We ran r2SCAN meta-GGA on Mg-doped monoclinic Hf0.5Zr0.5O2 (P21/c) with Mg on 3.12% of cation sites and charge-compensating vacancies on 1.56% of O sites (coherent with the (001) plane of the polar phase at +2% biaxial strain, in its own most stable orientation, one SQS supercell (Zr16Hf15MgO63)) (remark: not checked against measurements) and found that its mean static permittivity (at fixed strain) is 18.6, its static permittivity normal to the film (at fixed strain, with its long axis in the film's plane and its twofold axis in the film's plane) is 20.8, its mean optical permittivity is 4.62, its lowest principal static permittivity (at fixed strain) is 15.7, its middle principal static permittivity (at fixed strain) is 19.0 and its highest principal static permittivity (at fixed strain) is 20.9. We ran r2SCAN+rVV10 with PBEsol's Born charges and ε∞ on an anatase cell of 8 TiO2 units in which indium replaces 4 of the titanium atoms and 2 oxygen atoms are missing (minimum-energy configuration among those examined, no residual stress, sp. gr. C2/m, anatase parent-cell axes (a ≤ b), monodomain at constant strain and 0 K) (remark: this method missed its lab check; the anatase cell is partly reconstructed) and found that its mean static permittivity is 13.7, its static permittivity along a is 11.1, its static permittivity along b is 14.1 and its static permittivity along c is 15.8. We ran r2SCAN+rVV10 with PBEsol's Born charges and ε∞ on Ga-substituted rutile TiO2 (8-f.u. supercell, 2 Ga_Ti, 1 oxygen vacancy) (most stable configuration found, (110)-oriented film, 0% in-plane biaxial strain, Cm symmetry, axes of the ideal rutile cell, a ≤ b, monodomain, fixed strain, 0 K) (remark: this method missed its lab check; functionals disagree on whether it's polar; for one orientation of the dopants; the cell is polar, so this may be a frozen ferroelectric's response; undoped rutile TiO2 comes out much too soft) and found that its mean static permittivity is 188, its static permittivity normal to the film is 84.2, its static permittivity along a is 254, its static permittivity along b is 254 and its static permittivity along c is 54.7. When t-phase HfO2 (P42/nmc) doped with 3.12% Gd (cation-site basis) and 1.56% F (anion-site basis) (fully relaxed, single Hf31GdO63F SQS) is calculated with DFT (PBEsol) (remark: the same calculation in r2SCAN+rVV10 missed its lab check; the cell is held, and may deform if free; functionals disagree widely), the mean static permittivity (at fixed strain) is 106.8, the lowest principal static permittivity (at fixed strain) is 18.9, the middle principal static permittivity (at fixed strain) is 129.3 and the highest principal static permittivity (at fixed strain) is 172.0. When Ti-doped m-Hf0.5Zr0.5O2 (P21/c), 6.25 cat% Ti (coherent with the (001) plane of the polar phase at -1% biaxial strain, in its own most stable orientation, one SQS supercell (Hf15Zr15Ti2O64)) is calculated with DFT-LDA (remark: not checked against measurements), the mean static permittivity (at fixed strain) is 19.0, the static permittivity normal to the film (at fixed strain, with its long axis along the film's normal and its twofold axis in the film's plane) is 15.6, the mean optical permittivity is 5.31, the lowest principal static permittivity (at fixed strain) is 15.3, the middle principal static permittivity (at fixed strain) is 20.2 and the highest principal static permittivity (at fixed strain) is 21.5. We ran DFT-LDA on Ti-substituted Hf0.5Zr0.5O2 with the tetragonal P42/nmc structure and an Ti cation fraction of 12.5% (coherent with the (111) plane of the polar phase at 0% biaxial strain, in its own most stable orientation, one SQS supercell (Hf14Zr14Ti4O64)) (remark: the same calculation in r2SCAN+rVV10 missed its lab check; the tetragonal cell is distorted, and is tetragonal only on average) and found that its mean static permittivity (at fixed strain) is 62.9, its static permittivity normal to the film (at fixed strain, with its fourfold axis at about 55° to the film's normal) is 83.9, its lowest principal static permittivity (at fixed strain) is 20.4, its middle principal static permittivity (at fixed strain) is 50.7 and its highest principal static permittivity (at fixed strain) is 117.6. When Si-substituted ZrO2 with the tetragonal P42/nmc structure and an Si cation fraction of 6.25% (coherent with the (111) plane of the polar phase at +2% biaxial strain, in its own most stable orientation, one SQS supercell (Zr30Si2O64)) is calculated with DFT (PBEsol) (remark: the same calculation in r2SCAN+rVV10 missed its lab check; the tetragonal cell is distorted, and is tetragonal only on average), the mean static permittivity (at fixed strain) is 31.1, the static permittivity normal to the film (at fixed strain, with its fourfold axis at about 55° to the film's normal) is 26.3, the lowest principal static permittivity (at fixed strain) is 22.8, the middle principal static permittivity (at fixed strain) is 30.4 and the highest principal static permittivity (at fixed strain) is 40.1. When the perovskite compound KNbO3 ((001) film at -1% biaxial strain, space group Cm, pseudocubic axes a ≤ b, single domain at 0 K and fixed strain) is calculated with r2SCAN+rVV10 with PBEsol's Born charges and ε∞ (remark: this method missed its lab check; functionals give different space groups; the cell is polar, so this may be a frozen ferroelectric's response), the mean static permittivity is 88.2, the static permittivity normal to the film is 20.7, the static permittivity along a is 122, the static permittivity along b is 122 and the static permittivity along c is 20.7. We ran r2SCAN+rVV10 on tetragonal (P42/nmc) ZrO2 with Si on 3.12% of the cation sites (stress-free, one quasi-random Zr31SiO64 cell) (remark: this method missed its lab check) and found that its mean static permittivity (at fixed strain) is 41.7, its lowest principal static permittivity (at fixed strain) is 19.9, its middle principal static permittivity (at fixed strain) is 52.4 and its highest principal static permittivity (at fixed strain) is 52.9. When t-HfO2:Ca (P42/nmc) with 3.12% Ca on the cation sublattice and 1.56% charge-compensating V_O on the O sublattice (coherent with the (001) plane of the polar phase at 0% biaxial strain, in its own most stable orientation, one SQS supercell (Hf31CaO63)) is calculated with DFT-LDA (remark: the same calculation in r2SCAN+rVV10 missed its lab check; linear only in small fields; functionals disagree widely), the mean static permittivity (at fixed strain) is 71.9, the static permittivity normal to the film (at fixed strain, with its fourfold axis in the film's plane) is 100.8, the lowest principal static permittivity (at fixed strain) is 19.5, the middle principal static permittivity (at fixed strain) is 94.1 and the highest principal static permittivity (at fixed strain) is 102.1. We ran DFT (PBEsol) on Y-doped polar orthorhombic HfO2 (Pca2₁) with Y on 6.25% of cation sites and charge-compensating vacancies on 1.56% of O sites (film orientation (001), +1% biaxial strain, Hf30Y2O63 simulation cell, one quasi-random structure) (remark: not checked against measurements) and found that its mean static permittivity (at fixed strain) is 23.4, its static permittivity normal to the film (at fixed strain) is 23.8, its mean optical permittivity is 5.06, its static permittivity along the long axis a (at fixed strain) is 20.6, its static permittivity along b (at fixed strain) is 25.7 and its static permittivity along the polar axis c (at fixed strain) is 23.8. We ran r2SCAN+rVV10 with PBEsol's Born charges and ε∞ on Ruddlesden-Popper Sr3Ti2O7 with Sr-site Pb substitution (x = 2/2 per formula unit) (lowest arrangement found, stress-free, space group P-1, the ideal Ruddlesden-Popper cell's axes a ≤ b, single domain at 0 K and fixed strain) (remark: this method missed its lab check) and found that its mean static permittivity is 86.4, its static permittivity along a is 144, its static permittivity along b is 51.2 and its static permittivity along c is 64.0. When (La,Gd):ZrO2, tetragonal P42/nmc, 3.12% La plus 3.12% Gd cation-site substitution with compensating vacancies on 1.56% of O sites (fully relaxed, single Zr30LaGdO63 SQS) is calculated with r2SCAN meta-GGA (remark: the same calculation in r2SCAN+rVV10 missed its lab check), the mean static permittivity (at fixed strain) is 54.0, the lowest principal static permittivity (at fixed strain) is 21.0, the middle principal static permittivity (at fixed strain) is 62.0 and the highest principal static permittivity (at fixed strain) is 79.0. When perovskite SrTiO3 with 2 In substituting for Ti and 1 O vacancy per 8 formula units (lowest-energy config. found, stress = 0, SG P1, pseudocubic a ≤ b ≤ c, single domain, 0 K, const. strain) is calculated with DFT (PBEsol) (remark: the same calculation in r2SCAN+rVV10 missed its lab check; the cell is polar, so this may be a frozen ferroelectric's response; omits the quantum motion that keeps real SrTiO3 non-polar), the mean static permittivity is 99.0, the static permittivity along a is 129, the static permittivity along b is 124 and the static permittivity along c is 44.0. When monoclinic (P21/c) Hf0.5Zr0.5O2 with N on 3.12% of the anion sites and compensating vacancies on 1.56% of the O sites (stress-free, one quasi-random Hf16Zr16O61N2 cell) is calculated with DFT-LDA, the mean static permittivity (at fixed strain) is 18.4, the lowest principal static permittivity (at fixed strain) is 15.5, the middle principal static permittivity (at fixed strain) is 19.2 and the highest principal static permittivity (at fixed strain) is 20.5. We ran DFT-LDA on Sc- and F-doped o-HfO2 (Pca2₁), Sc on 12.5% of cation sites and F on 6.25% of anion sites (fully relaxed, single Hf28Sc4O60F4 SQS) and found that its mean static permittivity (at fixed strain) is 20.0, its static permittivity along the long axis a (at fixed strain) is 18.2, its static permittivity along b (at fixed strain) is 21.2 and its static permittivity along the polar axis c (at fixed strain) is 20.8. When Ti-doped m-HfO2 (P21/c), 12.5 cat% Ti (coherent with the (001) plane of the polar phase at 0% biaxial strain, in its own most stable orientation, one SQS supercell (Hf28Ti4O64)) is calculated with r2SCAN+rVV10 (remark: not checked against measurements), the mean static permittivity (at fixed strain) is 19.9, the static permittivity normal to the film (at fixed strain, with its long axis along the film's normal and its twofold axis in the film's plane) is 16.0, the mean optical permittivity is 4.88, the lowest principal static permittivity (at fixed strain) is 15.4, the middle principal static permittivity (at fixed strain) is 21.8 and the highest principal static permittivity (at fixed strain) is 22.6. We ran DFT (PBEsol) on the perovskite compound BaTiO3 (film orientation: (001), biaxial strain: -2%, space group: P4mm, axes: pseudocubic with a ≤ b, single domain, fixed strain, 0 K) (remark: the same calculation in r2SCAN+rVV10 missed its lab check; the cell is polar, so this may be a frozen ferroelectric's response) and found that its mean static permittivity is 171, its static permittivity normal to the film is 23.5, its static permittivity along a is 244, its static permittivity along b is 244 and its static permittivity along c is 23.5. When Al-substituted rutile TiO2 (8-f.u. supercell, 2 Al_Ti, 1 oxygen vacancy) (most stable configuration found, (001)-oriented film, -2% in-plane biaxial strain, Cm symmetry, axes of the ideal rutile cell, a ≤ b, monodomain, fixed strain, 0 K) is calculated with DFT-LDA (remark: the same calculation in r2SCAN+rVV10 missed its lab check; undoped rutile TiO2 comes out much too soft), the mean static permittivity is 44.0, the static permittivity normal to the film is 62.8, the static permittivity along a is 34.6, the static permittivity along b is 34.6 and the static permittivity along c is 62.8. We ran DFT (PBEsol) on rutile TiO2 ((001) film at 0% biaxial strain, space group I212121, the ideal rutile cell's axes a ≤ b, single domain at 0 K and fixed strain) (remark: the same calculation in r2SCAN+rVV10 missed its lab check; functionals disagree over twofold along one direction; its symmetry isn't settled; undoped rutile TiO2 comes out much too soft) and found that its mean static permittivity is 489, its static permittivity normal to the film is 880, its static permittivity along a is 291, its static permittivity along b is 291 and its static permittivity along c is 880. We ran r2SCAN meta-GGA on tetragonal (P42/nmc) Hf0.5Zr0.5O2 with Sr on 3.12% of the cation sites and compensating vacancies on 1.56% of the O sites (clamped to the polar phase's (001) plane at -1% biaxial strain, in its own lowest orientation, one quasi-random Zr16Hf15SrO63 cell) (remark: the same calculation in r2SCAN+rVV10 missed its lab check; the tetragonal cell is distorted, and is tetragonal only on average; linear only in small fields) and found that its mean static permittivity (at fixed strain) is 43.3, its static permittivity normal to the film (at fixed strain, with its fourfold axis in the film's plane) is 66.6, its lowest principal static permittivity (at fixed strain) is 20.7, its middle principal static permittivity (at fixed strain) is 41.6 and its highest principal static permittivity (at fixed strain) is 67.7. We ran DFT (PBEsol) on Mg-doped polar orthorhombic ZrO2 (Pca2₁) with Mg on 6.25% of cation sites and charge-compensating vacancies on 3.12% of O sites (film orientation (001), 0% biaxial strain, Zr30Mg2O62 simulation cell, one quasi-random structure) (remark: not checked against measurements; linear only in small fields) and found that its mean static permittivity (at fixed strain) is 31.2, its static permittivity normal to the film (at fixed strain) is 42.7, its static permittivity along the long axis a (at fixed strain) is 22.1, its static permittivity along b (at fixed strain) is 28.7 and its static permittivity along the polar axis c (at fixed strain) is 42.7. We ran r2SCAN+rVV10 on t-ZrO2:Mg (P42/nmc) with 3.12% Mg on the cation sublattice and 1.56% charge-compensating V_O on the O sublattice (coherent with the (111) plane of the polar phase at +2% biaxial strain, in its own most stable orientation, one SQS supercell (Zr31MgO63)) (remark: this method missed its lab check; the tetragonal cell is distorted, and is tetragonal only on average) and found that its mean static permittivity (at fixed strain) is 39.4, its static permittivity normal to the film (at fixed strain, with its fourfold axis at about 55° to the film's normal) is 28.9, its lowest principal static permittivity (at fixed strain) is 19.7, its middle principal static permittivity (at fixed strain) is 37.5 and its highest principal static permittivity (at fixed strain) is 61.0. We ran DFT-LDA on La-doped monoclinic HfO2 (P21/c) with La on 12.5% of cation sites and charge-compensating vacancies on 3.12% of O sites (coherent with the (111) plane of the polar phase at +2% biaxial strain, in its own most stable orientation, one SQS supercell (Hf28La4O62)) (remark: not checked against measurements) and found that its mean static permittivity (at fixed strain) is 19.7, its static permittivity normal to the film (at fixed strain, with its long axis at about 55° to the film's normal, its twofold axis at about 55° to the film's normal and the normal within its obtuse angle) is 19.9, its mean optical permittivity is 5.05, its lowest principal static permittivity (at fixed strain) is 17.6, its middle principal static permittivity (at fixed strain) is 20.0 and its highest principal static permittivity (at fixed strain) is 21.5. When monoclinic (P21/c) ZrO2 with La on 12.5% of the cation sites, Ti on 6.25% of the cation sites and compensating vacancies on 3.12% of the O sites (stress-free, one quasi-random Zr26La4Ti2O62 cell) is calculated with DFT (PBEsol), the mean static permittivity (at fixed strain) is 24.1, the lowest principal static permittivity (at fixed strain) is 19.6, the middle principal static permittivity (at fixed strain) is 25.3 and the highest principal static permittivity (at fixed strain) is 27.6. We ran r2SCAN meta-GGA on Ca-doped monoclinic ZrO2 (P21/c) with Ca on 3.12% of cation sites and charge-compensating vacancies on 1.56% of O sites (coherent with the (001) plane of the polar phase at -1% biaxial strain, in its own most stable orientation, one SQS supercell (Zr31CaO63)) (remark: not checked against measurements) and found that its mean static permittivity (at fixed strain) is 19.4, its static permittivity normal to the film (at fixed strain, with its long axis along the film's normal and its twofold axis in the film's plane) is 16.5, its mean optical permittivity is 4.81, its lowest principal static permittivity (at fixed strain) is 16.1, its middle principal static permittivity (at fixed strain) is 20.8 and its highest principal static permittivity (at fixed strain) is 21.2. When Sr-doped monoclinic HfO2 (P21/c) with Sr on 6.25% of cation sites and charge-compensating vacancies on 3.12% of O sites (coherent with the (111) plane of the polar phase at +2% biaxial strain, in its own most stable orientation, one SQS supercell (Hf30Sr2O62)) is calculated with r2SCAN+rVV10 (remark: not checked against measurements), the mean static permittivity (at fixed strain) is 18.9, the static permittivity normal to the film (at fixed strain, with its long axis at about 55° to the film's normal, its twofold axis at about 55° to the film's normal and the normal within its obtuse angle) is 21.2, the mean optical permittivity is 4.58, the lowest principal static permittivity (at fixed strain) is 15.7, the middle principal static permittivity (at fixed strain) is 19.5 and the highest principal static permittivity (at fixed strain) is 21.6. When rutile TiO2 ((101) film strained 25% of the way to the lattice of SnO2, space group P1, the ideal rutile cell's axes, single domain at 0 K and fixed strain) is calculated with r2SCAN+rVV10 with PBEsol's Born charges and ε∞ (remark: this method missed its lab check; its symmetry isn't settled; undoped rutile TiO2 comes out much too soft), the mean static permittivity is 342, the static permittivity normal to the film is 339, the static permittivity along a is 261, the static permittivity along b is 249 and the static permittivity along c is 520. When Gd,Sc-codoped m-ZrO2 (P21/c), 3.12% Gd and 3.12% Sc per cation site, compensating V_O on 1.56% of O sites (fully relaxed, single Zr30GdScO63 SQS) is calculated with r2SCAN+rVV10, the mean static permittivity (at fixed strain) is 19.5, the lowest principal static permittivity (at fixed strain) is 16.2, the middle principal static permittivity (at fixed strain) is 20.5 and the highest principal static permittivity (at fixed strain) is 22.0. We ran r2SCAN+rVV10 with PBEsol's Born charges and ε∞ on rutile-phase TiO2 doped substitutionally with 1 Al in place of Ti and interstitially with 1 H per 8 formula units (energetically most favorable arrangement found, no external stress, P1 space group, axes of the rutile parent cell with a ≤ b, single-domain fixed-cell response at 0 K) (remark: this method missed its lab check; undoped rutile TiO2 comes out much too soft) and found that its mean static permittivity is 97.0, its static permittivity along a is 77.0, its static permittivity along b is 88.8 and its static permittivity along c is 125. We ran DFT (PBEsol) on perovskite BaTiO3:Ca (6 Ca_Ba per 8 f.u.) (single-domain crystal at 0 K modeled by one zero-stress SQS, strain held fixed, space group P42mc, pseudocubic lattice constants a ≤ b ≤ c) (remark: the same calculation in r2SCAN+rVV10 missed its lab check; the perovskite cell's tilts and polarity may come from its cation order; the cell is polar, so this may be a frozen ferroelectric's response) and found that its mean static permittivity is 175, its static permittivity along a is 244, its static permittivity along b is 244 and its static permittivity along c is 37.1. When polar orthorhombic (Pca21) ZrO2 with Ge on 12.5% of the cation sites, with the dopants clustered on neighbouring sites (stress-free, Zr28Ge4O64 cell) is calculated with DFT-LDA, the mean static permittivity (at fixed strain) is 27.0, the static permittivity along the long axis a (at fixed strain) is 20.4, the static permittivity along b (at fixed strain) is 27.7 and the static permittivity along the polar axis c (at fixed strain) is 33.1.